Computed values

1. ordered K$_{0.5}$Na$_{0.5}$ZnSb [P$\bar{3}$m1, no. 164]: WC calculated electronic band gap 0.63 eV
2. Hf$_2$Zr$_4$BC$_3$ [C2, no. 5]: HSE12s density of states within about 0.4 eV of the Fermi energy 0.347 states/eV per atom, mixing energy relative to HfZr$_2$C$_2$ and HfZr$_2$B$_2$ in the Immm structure -5.240 meV per atom
3. ordered Ba$_{0.25}$Sr$_{0.75}$O [Pm$\bar{3}$m, no. 221], (001)-plane biaxial strain: +1%: optB88-vdW mean atomic volume 18.8 Å³ per atom
4. K$_2$S$_2$O$_5$ [P2$_1$/m, no. 11], (001)-plane biaxial strain: -1.5%: DFT-r2SCAN E$_{strain}$ 1.514 meV per atom, mean in-plane stress (negative in compression) -0.926 GPa
5. ordered CaS$_{0.75}$Se$_{0.25}$ [P4/mmm, no. 123]: DFT-r2SCAN mean atomic volume 23.9 Å³ per atom
6. Hf$_2$Ta$_2$C$_3$N [Pmmm, no. 47]: MS-PBEl density of states within about 0.2 eV of the Fermi energy 0.216 states/eV per atom
7. CsZnCdBO$_3$Cl$_2$ [R3, no. 146]: DFT-PBEsol formation energy -1.80 eV/atom
8. La-Pd-Ir-Ga compound La$_2$PdIrGa$_4$ [Amm2, no. 38]: DFT-HSE06 Debye temperature Θ$_D$ from the average sound velocity 234.3 K
9. InAl$_2$P$_3$ (indium aluminum phosphide) [Imm2, no. 44], under 1 GPa pressure: DFT-r2SCAN lowest zone-centre optic mode frequency (negative when imaginary) 95.61 cm^-1, lattice thermal conductivity at 300 K, averaged over x, y and z 34.43 W/(m K), mean κ$_{lat}$ of the monoisotopic crystal at T = 300 K 34.51 W/(m K)
10. NaBaCaAgBr$_6$ [R3, no. 146]: DFT-r2SCAN (remark: doubtful: the cell and its end members may not have kept one structure) mixing energy relative to NaCa$_2$AgBr$_6$ and NaBa$_2$AgBr$_6$ in the R3 structure 6.179 meV per atom
11. Sr$_2$InO$_3$H [I4mm, no. 107]: DFT-r2SCAN D$_{calc}$ 5.137 g/cc, mean nearest-neighbor separation 2.215 angstrom, lattice parameter along the a axis 4.160 angstrom, c 12.66 angstrom, In-site bond length averaged over the 5 nearest neighbours 2.099 angstrom
12. WTiSi$_2$ (tungsten titanium silicide) [P4mm, no. 99], keeping the WMoSi$_2$ lattice: DFT-r2SCAN mean nearest-neighbor separation 2.605 angstrom, Ti-site bond length averaged over the 14 nearest neighbours 2.833 angstrom
13. Cu$_2$ZnBr$_4$ (copper zinc bromide) [I$\bar{4}$2m, no. 121]: MACE-MPA-0+D3(BJ) (machine-learned potential) (remark: without LO-TO splitting) top zone-centre optical mode 201 cm^-1
14. Zr-V-Ru compound Zr$_3$VRu$_4$ [Im$\bar{3}$m, no. 229]: DFT-HSE06 bulk modulus B$_0$ 203 GPa
15. Hf$_3$TaN (hafnium tantalum nitride) [Pm$\bar{3}$m, no. 221]: DFT-r2SCAN mean atomic volume 17.5 Å³ per atom
16. VFeB$_2$ (vanadium iron boride) [Amm2, no. 38], under 10 GPa pressure: SOGGA11 mean atomic volume 8.7 Å³ per atom
17. CsTiO$_6$I [P312, no. 149], (0001)-plane biaxial strain: -3%: r2SCAN+D3(BJ) calculated electronic band gap 2.91 eV
18. SrMo$_2$O$_4$ (strontium molybdenum oxide) [I4$_1$/amd, no. 141]: DFT-PBEsol bulk modulus B$_0$ 146 GPa
19. Li2MgCdSb2 [P-4m2]: BLYP (remark: doubtful: it includes the strain energy of another functional's geometry) formation energy -0.54 eV/atom
20. Rb3K3TeS2Se3 [R3]: vdW-DF3-opt1 mean atomic volume 35.1 Å³ per atom
21. GaAl2B2As5 [Imm2]: DFT-r2SCAN (remark: without LO-TO splitting) top zone-centre optical mode 614 cm^-1
22. Li$_6$NO$_5$I [F$\bar{4}$3m, no. 216]: DFT-r2SCAN static relative permittivity 7.9
23. AgSr$_2$LaSe$_4$ (silver strontium lanthanum selenide) [P2/m, no. 10]: HISS calculated direct gap E$_g$,dir 2.552 eV, reciprocal of the direction-averaged inverse hole effective mass 0.563 m_0, modulus of rigidity (Hill average) 24.02 GPa, Young's modulus (Voigt–Reuss–Hill average) 62.19 GPa, ν (Hill average) 0.295, aggregate compressional wave velocity V$_P$ 3.937 km/s
24. Ag$_2$HgSnSTe$_3$ [Cm, no. 8], under 6 GPa pressure: DFT-PBEsol calculated electronic band gap 0.16 eV